Q: What does LDA give for ordered MgS0.25Se0.25Te0.5 (space group P-42m, tetragonal)?
A: The lowest optical phonon frequency at Γ (imaginary shown as negative) is 56.31 cm⁻¹.

Task: estimate the GGA-PBEsol result for In2GaPAs2 (space group Cm, monoclinic) (+1% biaxial strain in the (001) plane).
Answer: lowest optical phonon frequency at Γ (imaginary shown as negative) 57.62 cm⁻¹

Task: estimate the GGA-PBEsol result for RbKPtI6 (space group F-43m, cubic).
Answer: lowest optical phonon frequency at Γ (imaginary shown as negative) -27.13 cm⁻¹

Task: estimate the GGA-PBEsol result for La2LuScO6 (space group P-6m2, hexagonal) (on the lattice of Y2LuScO6).
Answer: lowest optical phonon frequency at Γ (imaginary shown as negative) 66.50 cm⁻¹, average ε_∞ 4.450, directionally averaged long-wavelength refractive index 2.109 and refractive index difference n_e − n_o -0.004

Q: What does LDA give for rhombohedral LaAlO3?
A: The lowest optical phonon frequency at Γ (imaginary shown as negative) is 28.43 cm⁻¹.

Task: estimate the rigid-ion Morse (force field) result for TiSiO4 (space group Cmmm, orthorhombic) (-2.25% biaxial strain in the (010) plane, other dimensions held).
Answer: lowest optical phonon frequency at Γ (imaginary shown as negative) 158.7 cm⁻¹

Q: What does MACE-MPA-0 (machine-learned potential) give for LaAgSTe (space group P21/c)?
A: The lowest optical phonon frequency at Γ (imaginary shown as negative) is 38.13 cm⁻¹.

Q: What does GGA-PBE give for NiGeAs (space group F-43m, cubic)?
A: The lowest optical phonon frequency at Γ (imaginary shown as negative) is 136.8 cm⁻¹.

Q: What does CHGNet 0.3.0 (machine-learned potential) give for TaW (space group Cmmm) (-3.6% biaxial strain in the (100) plane)?
A: The lowest optical phonon frequency at Γ (imaginary shown as negative) is 54.75 cm⁻¹.

Task: estimate the optB88-vdW result for Sn2AsF (space group Pmn21, orthorhombic) (remark: doubtful).
Answer: lowest optical phonon frequency at Γ (imaginary shown as negative) -50.08 cm⁻¹

Q: What does GGA-PBEsol give for GeHf2N4 (space group R3m, rhombohedral)?
A: The lowest optical phonon frequency at Γ (imaginary shown as negative) is -72.00 cm⁻¹.

Q: What does r²SCAN give for hexagonal MoSi2?
A: The lowest optical phonon frequency at Γ (imaginary shown as negative) is 199.3 cm⁻¹.

Q: What does GGA-PBE give for B2 W0.5Mo0.5 (space group Pm-3m, cubic) (-1.5% uniaxial strain along [111])?
A: The lowest optical phonon frequency at Γ (imaginary shown as negative) is 178.9 cm⁻¹.

Q: What does SevenNet-0 (machine-learned potential) give for NaMgPt4 (space group P-6, hexagonal)?
A: The lowest optical phonon frequency at Γ (imaginary shown as negative) is 58.23 cm⁻¹.

Q: What does PET-OMAD-S (machine-learned potential) give for MoV2 (space group Fd-3m, cubic)?
A: The lowest optical phonon frequency at Γ (imaginary shown as negative) is 169.2 cm⁻¹.

Q: What does GGA-PBEsol give for Ba3P (space group P63/mcm) (at 4 GPa)?
A: The lowest optical phonon frequency at Γ (imaginary shown as negative) is -37.55 cm⁻¹.

Task: estimate the MACE-MPA-0 (machine-learned potential) result for Li7Mg (space group P-6m2).
Answer: lowest optical phonon frequency at Γ (imaginary shown as negative) 91.59 cm⁻¹

Task: estimate the GGA-PBEsol result for Cd2SbTaAs4 (space group Pmm2).
Answer: lowest optical phonon frequency at Γ (imaginary shown as negative) 18.42 cm⁻¹

Task: estimate the PET-OMAD-S (machine-learned potential) result for PtAu (space group P-6m2, hexagonal) (+2.25% biaxial strain in the (0001) plane).
Answer: lowest optical phonon frequency at Γ (imaginary shown as negative) 50.34 cm⁻¹

As measured, unstrained AlSb (F-43m) has an electronic permittivity of 10.2 (optical dielectric constant) and a refractive index of 3.4 (approximate).
Q: What does LDA give for AlSb (-1.5% biaxial strain in the (001) plane)?
A: The lowest optical phonon frequency at Γ (imaginary shown as negative) is 320.2 cm⁻¹, the average ε_∞ is 11.70 and the directionally averaged long-wavelength refractive index is 3.421.

Task: estimate the GGA-PBEsol result for Si-XII.
Answer: lowest optical phonon frequency at Γ (imaginary shown as negative) 116.3 cm⁻¹

Q: What does r2SCAN+SOC give for ordered Sc0.75In0.25N (space group Cmmm, orthorhombic)?
A: The lowest optical phonon frequency at Γ (imaginary shown as negative) is 139.6 cm⁻¹.

Q: What does PET-OMAD-S (machine-learned potential) give for ordered Sc0.5In0.5N (space group R-3m, rhombohedral) (+2.4% biaxial strain in the (0001) plane, other dimensions held)?
A: The lowest optical phonon frequency at Γ (imaginary shown as negative) is 132.5 cm⁻¹.

Q: What does PET-OMat-S (machine-learned potential) give for MnCd2Zn3O6 (space group P3m1)?
A: The lowest optical phonon frequency at Γ (imaginary shown as negative) is 36.49 cm⁻¹.

Task: estimate the MACE-MPA-0 (machine-learned potential) result for Tl2Na3Ag3Se4 (space group Cm, monoclinic).
Answer: lowest optical phonon frequency at Γ (imaginary shown as negative) 19.40 cm⁻¹

Task: estimate the PET-OMat-S (machine-learned potential) result for ZrWO5 (space group I4mm, tetragonal).
Answer: lowest optical phonon frequency at Γ (imaginary shown as negative) -166.4 cm⁻¹

Q: What does EAM (force field) give for CoAl5 (space group R-3c)?
A: The lowest optical phonon frequency at Γ (imaginary shown as negative) is -85.59 cm⁻¹.

Q: What does GGA-PBEsol give for ordered Hf0.25Zr0.5Ti0.25O2 (space group I-42m, tetragonal) (-3% biaxial strain in the (110) plane)?
A: The lowest optical phonon frequency at Γ (imaginary shown as negative) is 57.54 cm⁻¹.

Q: What does rev-vdW-DF2 give for 1T-GeSe2 (space group P-3m1) (on the lattice of SnSe2)?
A: The lowest optical phonon frequency at Γ (imaginary shown as negative) is 101.2 cm⁻¹.

Q: What does PET-OMAD-S (machine-learned potential) give for Si2GeSn (space group P3m1) (-1.5% uniaxial strain along [1-100])?
A: The lowest optical phonon frequency at Γ (imaginary shown as negative) is 45.09 cm⁻¹.

Task: estimate the GGA-PBEsol result for GaYN2 (space group R3m).
Answer: lowest optical phonon frequency at Γ (imaginary shown as negative) 96.08 cm⁻¹, average ε_∞ 7.535 and directionally averaged long-wavelength refractive index 2.745

Task: estimate the MACE-MPA-0 (machine-learned potential) result for HfZr2VO8 (space group Pmm2, orthorhombic).
Answer: lowest optical phonon frequency at Γ (imaginary shown as negative) -202.7 cm⁻¹